Q: What does DFT-r2SCAN give for the neutral point defect V_N (site 8 of 16) in Si2GeN4 (P1) (28-atom host supercell)?
A: The net spin magnetization integrated over the cell is 1 μB and the highest spin moment of any atom is 0.164 μB.

Q: What does DFT (LDA) give for a freestanding sheet of GeBiSbTe4 (R3m) (2-layer) (remark: doubtful)?
A: The workfunction is 5.33 eV.

Task: estimate the DFT (LDA) result for a slab model of the (100) surface of manganese monophosphide (MnP) (about 8 Å thick, with boron in place of the outermost phosphorus).
Answer: workfunction 4.90 eV

Q: What does DFT-PBEsol give for the (010) surface of Sn3SeTe2 (C2/m) (6.6 Å thick film)?
A: The workfunction is 4.20 eV.

Task: estimate the SevenNet-l3i5 (machine-learned potential) result for Ag3Pb (Fm-3m) (remark: doubtful: the cell and its end members may not have kept one structure).
Answer: ΔH_mix from the Im-3m end members Pb and Ag 53.52 meV atom⁻¹

Task: estimate the DFT-r2SCAN result for the (110) surface of ZnO (F-43m) (9.7 Å film).
Answer: IP 6.09 eV
Experimentally, ZnO (P63mc) has an ionisation energy of 7.3 eV (n-type, depends on adsorbed gases).

Task: estimate the EAM (force field) result for ZrTi (P-3m1).
Answer: average volume per atom 20.6 Å³ per atom

Q: What does r2SCAN+D3(BJ) give for a freestanding sheet of Sb2Se2Te (R-3m) (2-layer) (remark: doubtful: the k-points may have missed a band edge, or a crossing of bands)?
A: The EA is 4.62 eV.